Calculated properties

Crystal & Space group & Case & Method & Remark & Result \\
\hline
NaInSe2 & R-3m & - & r2SCAN + SOC & - & thermoelectric power of the undoped crystal parallel to the a axis at 900 K -356 μV/K; Seebeck coefficient along c at zero doping and T = 900 K -738 μV/K \\
SnCa3H2 & Cmcm & hole carriers & r2SCAN + SOC & The undoped crystal's own electrons and holes change the coefficient by 10 μV/K or more up to 10¹⁹ per cm³ at 600 K and up to 10²⁰ at 900 K, and the second set's often at heavier doping and lower temperature too. Those values, of which some even have their sign reversed, hang on the gap, and on giving electrons and holes the same relaxation time. r2SCAN usually makes a gap too narrow. HSE06 gives these bands a gap of 0.51 eV & S at carrier concentration 1e+18 cm⁻³ and T = 900 K -153 μV/K; S at carrier concentration 1e+19 cm⁻³ and T = 900 K -29 μV/K; S at carrier concentration 1e+20 cm⁻³ and T = 900 K 278 μV/K; S at carrier concentration 1e+21 cm⁻³ and T = 900 K 155 μV/K \\
SnZrMnO6 & P42nm & - & HSE06 hybrid DFT & - & electronic part of the relative permittivity (ε_el) 5.24; refractive index 2.29; birefringence Δn 0.139; electronic zero-frequency reflectivity R(0) 0.154; optical polarizability 14.3 Å³ per formula unit \\
Sr5P4 & Cmce & - & HSE06 + SOC & - & undoped electrical conductivity over relaxation time along the a axis at 900 K 6.9e-05 ×10¹⁸ per Ω m s; undoped conductivity σ along lattice vector b divided by scattering time τ at 900 K 0.0021 ×10¹⁸ per Ω m s; intrinsic electrical conductivity in the c direction divided by the relaxation time at 900 K 0.0030 ×10¹⁸ per Ω m s \\
YMgGaS4 & Imma & at 600 K & r2SCAN meta-GGA & - & κ_L 2.9 W/m·K; isotopically pure κ_ph 2.9 W/m·K; κ_ph with boundary scattering for 100 nm grains 2.0 W/m·K; lattice heat diffusivity 1.5 mm²/s; constant-volume heat capacity 1.87 MJ/(m³ K); heat-capacity-weighted anharmonic phonon linewidth as a percentage of frequency 4.5 \\
AgAlSiTe4 & I-4 & - & HSE06 + SOC & - & thermopower S (undoped, T = 900 K) -154 μV/K \\
SrAs2S4 & P1 & - & r2SCAN+rVV10 & - & maximum phonon frequency 432 cm-1; highest long-wavelength LO phonon frequency ω_LO 431 cm-1; average phonon wavenumber 186 cm-1; Debye temperature from the first moment of the phonon density of states 357 K; maximum phonon gap 33 cm-1; vibrational zero-point energy 34.6 meV atom⁻¹ \\
ScBi3Se6 & P21/m & hole carriers & r2SCAN + SOC & The undoped crystal's own electrons and holes change the coefficient by 10 μV/K or more up to 10¹⁹ per cm³ at 600 K and up to 10²⁰ at 900 K, and the second set's often at heavier doping and lower temperature too. Those values, of which some even have their sign reversed, hang on the gap, and on giving electrons and holes the same relaxation time. r2SCAN usually makes a gap too narrow. HSE06 gives these bands a gap of 0.56 eV & S at carrier concentration 1e+18 cm⁻³ and T = 600 K -47 μV/K; S at carrier concentration 1e+19 cm⁻³ and T = 600 K 305 μV/K; S at carrier concentration 1e+20 cm⁻³ and T = 600 K 186 μV/K; S at carrier concentration 1e+21 cm⁻³ and T = 600 K 67 μV/K \\
Sr3P4 & Fdd2 & - & r2SCAN+rVV10 & - & nearest-neighbour spacing d(P–P) 2.23 Å; minimum Sr–P interatomic distance 3.02 Å \\
Tl3NbSe4 & I-43m & - & r2SCAN and r2SCAN+rVV10 & - & maximum Pockels coefficient r_max 1.40 pm/V; maximum n³r 29.7 pm/V; maximum n³r/ε with ε along the applied field 1.60 pm/V; refractive index 2.769 \\
V2Ca2BaO8 & R-3 & electron carriers & HSE06 + SOC & The electrons are so heavy that they may hop rather than move in bands, which the calculation assumes & peak τ-scaled power factor σS²/τ at 300 K 12 ×10¹⁰ W/(m K² s); peak τ-scaled power factor σS²/τ at 600 K 12 ×10¹⁰ W/(m K² s); peak τ-scaled power factor σS²/τ at 900 K 11 ×10¹⁰ W/(m K² s) \\
MgGeTeO6 & P-31c & at 600 K & r2SCAN meta-GGA & - & median speed of heat-carrying phonons along the lowest-κ direction 2.1 km s⁻¹; median lifetime of heat-carrying phonons along the direction of lowest thermal conductivity 5.5 ps \\